Simulation summary

rev-vdW-DF2 run on Mo(N(CH3)2) adsorbed on Mo/Si-terminated tetragonal MoSi2(110) finished: net Bader charge on the adsorbate = 0.21 e, work function change on adsorption (one adsorbate per 1.25 nm²) = -0.46 eV, highest harmonic wavenumber of the adsorbate = 3024 cm-1
transition-state theory on HSE06-D3(BJ)//r2SCAN+rVV10 run on non-crystalline Si3N4 with 4.3 surface NH2 and 4.3 surface NH per square nanometer, reaction N-H* + HfCl4 → N-HfCl3* + HCl at a full inhibitor layer of acetylacetone (enol) (bound by Hacac + NH2* → C5H7O2* + NH3; 3.4 per nm²), cell footprint 1.16 nm², gas pressure set to 10 Pa (remark: not checked against measurements; an unconfirmed saddle; its edge-sharing tetrahedra may be unusually reactive; one patch of a glass that a learned potential made; the slab has a lower form; with estimated vibrations) finished: log10 of the net rate per site in s⁻¹, ignoring competing reactions (150 °C) = -22.0, log10 of the net rate per site in s⁻¹, ignoring competing reactions (250 °C) = -15.9, log10 of the net rate per site in s⁻¹, ignoring competing reactions (350 °C) = -13.5